Simulation summary

Calculations on Ge3STe5 in No. 156 with DFT-LDA (remark: doubtful) yield a mean density of states in a window of roughly ±0.2 eV centred on EF of 0.464 states/eV per atom. Calculations on Sc4Co intermetallic in No. 87 ((100) in-plane biaxial strain of +1%) with MS0 yield a mean density of states in a window of roughly ±0.2 eV centred on EF of 1.104 states/eV per atom. With LAK, we obtain for CaPdAlSi2 (calcium palladium aluminum silicide) in No. 119 a mean density of states in a window of roughly ±0.2 eV centred on EF of 0.206 states/eV per atom. Calculations on Ti6Al2C (titanium aluminum carbide) in No. 189 with HSE06 hybrid DFT yield a mean density of states in a window of roughly ±0.2 eV centred on EF of 0.410 states/eV per atom. With HSE06 hybrid DFT, we obtain for Sc2ZrGaO in P4/mmm a mean density of states in a window of roughly ±0.2 eV centred on EF of 0.547 states/eV per atom. With r2SCAN+SOC, we obtain for Pb3HgSe4 (lead mercury selenide) in No. 123 a mean density of states in a window of roughly ±0.2 eV centred on EF of 0.119 states/eV per atom. Calculations on LaAu2Zn2 in I4/mmm (+1.5% uniaxial strain along [001], other dimensions held) with DFT (PBEsol) yield a mean density of states in a window of roughly ±0.2 eV centred on EF of 0.578 states/eV per atom, an energy difference ΔE with respect to the unstrained lattice of 1.583 meV atom⁻¹ and a σ_uniaxial (tensile > 0) of 1.763 GPa. Calculations on Cu2Te2S in No. 12 ((001) in-plane biaxial strain of +3%) with vdW-DF-cx yield a mean density of states in a window of roughly ±0.2 eV centred on EF of 0.499 states/eV per atom, an energy difference ΔE with respect to the unstrained lattice of 3.595 meV atom⁻¹ and an average in-plane stress (σxx + σyy)/2 (tensile > 0) of 0.680 GPa. With HSE06 hybrid DFT, we obtain for Cu3Ag in I4/mmm a mean density of states in a window of roughly ±0.2 eV centred on EF of 0.232 states/eV per atom and an average Fermi velocity of 13.80 10⁵ m/s. With HSE06 hybrid DFT, we obtain for MgScPt intermetallic in No. 63 ((001) in-plane biaxial strain of -1.5%) a mean density of states in a window of roughly ±0.2 eV centred on EF of 0.480 states/eV per atom, an energy difference ΔE with respect to the unstrained lattice of 4.483 meV atom⁻¹ and an average in-plane stress (σxx + σyy)/2 (tensile > 0) of -2.859 GPa. With HSE06 hybrid DFT, we obtain for La4Pd2Zn2BC in No. 139 a mean density of states in a window of roughly ±0.2 eV centred on EF of 0.461 states/eV per atom, a Hill-averaged shear modulus GH of 30.71 GPa, a Hill Young's modulus EH of 80.57 GPa, an elastic stiffness coefficient c11 of 97.33 GPa, an elastic stiffness coefficient c12 of 66.61 GPa and an elastic stiffness coefficient c13 of 34.52 GPa. Calculations on YCuPdIn intermetallic in No. 216 (lattice parameters set to YPtPdIn values) with BEEF-vdW yield a mean density of states in a window of roughly ±0.2 eV centred on EF of 0.626 states/eV per atom and an average Fermi velocity of 5.475 10⁵ m/s. Calculations on Ti2InN MAX phase with HSE06 hybrid DFT yield a mean density of states in a window of roughly ±0.2 eV centred on EF of 0.397 states/eV per atom. Calculations on Mn2CoGa in F-43m (+2.4% biaxial strain in the (111) plane) with HSE06 hybrid DFT yield a mean density of states in a window of roughly ±0.2 eV centred on EF of 0.523 states/eV per atom, a near-EF spin polarization of -56.06 % and a maximum local spin moment of 4.324 μ_B. With SOGGA, we obtain for Ni2Ga2Al intermetallic in No. 164 (biaxially strained by +1% in the (0001) plane, cell otherwise fixed) a mean density of states in a window of roughly ±0.2 eV centred on EF of 0.277 states/eV per atom, an energy difference ΔE with respect to the unstrained lattice of 2.581 meV atom⁻¹ and an average in-plane stress (σxx + σyy)/2 (tensile > 0) of 3.358 GPa. Calculations on LiCuH (lithium copper hydride) in No. 123 with BEEF-vdW yield a mean density of states in a window of roughly ±0.2 eV centred on EF of 0.234 states/eV per atom, an average Fermi velocity of 8.275 10⁵ m/s, a direction-averaged ωp of 6.798 eV, an unscreened plasma energy in the basal plane of 7.096 eV, an intraband plasma energy for polarisation parallel to the c axis of 6.160 eV and a bulk resistivity × MFP, directional mean of 9.275 10⁻¹⁶ Ω m². Calculations on LaMn2Si2 (lanthanum manganese silicide) in No. 139 with r2SCAN meta-GGA yield a mean density of states in a window of roughly ±0.2 eV centred on EF of 0.641 states/eV per atom and a near-EF spin polarization of -45.12 %. With OFR2, we obtain for Ga2PN in No. 123 a mean density of states in a window of roughly ±0.2 eV centred on EF of 0.425 states/eV per atom and an average Fermi velocity of 5.365 10⁵ m/s. With HSE06 hybrid DFT, we obtain for LaNi4Al intermetallic in No. 65 a mean density of states in a window of roughly ±0.2 eV centred on EF of 0.261 states/eV per atom. With vdW-DF3-opt2, we obtain for WMoSn in I4/mmm (+0.5% biaxial strain in the (001) plane) a mean density of states in a window of roughly ±0.2 eV centred on EF of 0.358 states/eV per atom. Calculations on Nb5TaIr2 intermetallic in No. 115 with AM05 yield a mean density of states in a window of roughly ±0.2 eV centred on EF of 0.636 states/eV per atom. With optB88-vdW, we obtain for AuGeAs2 in No. 12 ((010) in-plane biaxial strain of -0.75%) a mean density of states in a window of roughly ±0.2 eV centred on EF of 0.348 states/eV per atom and an average Fermi velocity of 8.687 10⁵ m/s. With HSEsol, we obtain for Ta4ZnGeC2 in P-6m2 (on the lattice of V4ZnGeC2) a mean density of states in a window of roughly ±0.2 eV centred on EF of 0.360 states/eV per atom. Calculations on Cu6GaGe (copper gallium germanide) in No. 187 (lattice parameters set to Cu6SnGe values) with LDA (VWN) yield a mean density of states in a window of roughly ±0.2 eV centred on EF of 0.330 states/eV per atom.